Relaxed structures from a DFT study of the aqueous cleavage of the Ge-O bond of Ge(GeH3)3-OGeH3 (a cluster model of germanium's native oxide) by acid hydrolysis with H3O⁺; 3 further explicit waters

They can include metastable forms and fragments. Learned potentials proposed many of the starting structures.

The reactants' complex (5 Ge, 21 H and 5 O atoms, charge +1, singlet), relaxed in B3LYP-D4 in a continuum of water:
31
pbc="F F F"
Ge 1.381 1.5 -2.266
Ge -0.49 0.346 -1.186
Ge -2.688 1.033 -2.018
Ge -0.299 -2.092 -1.127
O -0.405 0.858 0.614
Ge -0.749 2.563 1.217
O 3.337 -0.935 -0.014
O 0.425 -2.12 2.932
O 1.614 -0.18 1.77
O -1.886 -1.015 2.053
H 0.93 2.849 -2.86
H 1.951 0.626 -3.401
H 2.491 1.761 -1.228
H -3.8 0.466 -1.114
H -2.812 2.569 -2.065
H -2.866 0.474 -3.444
H 0.882 -2.561 -0.259
H -1.599 -2.708 -0.569
H -0.093 -2.595 -2.57
H -0.186 2.567 2.642
H -2.272 2.739 1.164
H -0.014 3.521 0.268
H 2.904 -1.555 -0.624
H 1.22 -1.009 2.24
H 3.578 -0.173 -0.567
H -0.489 -1.847 2.646
H 0.586 -2.975 2.503
H 0.82 0.267 1.282
H 2.283 -0.487 1.065
H -2.323 -1.571 1.389
H -1.43 -0.316 1.527

The products' complex (5 Ge, 21 H and 5 O atoms, charge +1, singlet), relaxed in B3LYP-D4 in a continuum of water:
31
pbc="F F F"
Ge 1.973 0.041 0.926
Ge 0.954 -0.884 -1.096
Ge 0.495 -3.288 -1.064
Ge 1.893 -0.041 -3.188
O -2.068 -0.34 1.039
Ge -2.097 -1.952 1.919
O -0.827 -0.141 -1.149
O -0.985 1.688 2.529
O -0.259 3.558 0.6
O -0.793 2.347 -1.757
H 2.034 1.576 0.833
H 1.172 -0.37 2.175
H 3.403 -0.522 1.033
H -1.027 -3.501 -0.995
H 1.048 -3.933 -2.349
H 1.167 -3.936 0.16
H 1.032 -0.512 -4.375
H 1.943 1.499 -3.168
H 3.32 -0.599 -3.333
H -2.657 -1.667 3.321
H -0.66 -2.487 1.959
H -3.027 -2.814 1.06
H -1.348 -0.242 -0.254
H -0.831 0.856 -1.4
H -1.705 0.384 1.607
H -1.548 2.039 3.238
H -0.201 1.332 2.98
H -0.496 2.915 1.308
H 0.699 3.68 0.691
H -0.031 2.49 -2.341
H -0.571 2.824 -0.911

An intermediate (5 Ge, 21 H and 5 O atoms, charge +1, singlet), relaxed in B3LYP-D4 in a continuum of water:
31
pbc="F F F"
Ge -0.478 -1.361 -2.495
Ge 0.318 -0.089 -0.568
Ge 2.605 -0.298 0.249
Ge -1.042 1.773 0.248
O 1.271 1.494 -2.126
Ge 2.496 1.263 -3.484
O -2.749 -0.48 3.495
O -3.081 -1.315 0.915
O -0.457 -1.488 0.769
O 0.051 -0.678 3.279
H 0.504 -2.501 -2.826
H -0.626 -0.441 -3.719
H -1.848 -1.968 -2.136
H 3.039 1.041 0.874
H 3.542 -0.629 -0.928
H 2.7 -1.412 1.31
H -1.01 1.788 1.788
H -0.49 3.109 -0.286
H -2.502 1.604 -0.22
H 1.986 2.083 -4.678
H 3.851 1.761 -2.961
H 2.452 -0.247 -3.721
H 1.254 2.403 -1.786
H -3 0.439 3.673
H -1.766 -0.483 3.512
H -3.083 -0.963 1.842
H -3.348 -0.565 0.361
H -1.466 -1.478 0.76
H -0.208 -1.253 1.704
H 0.536 -1.263 3.884
H 0.551 0.154 3.271
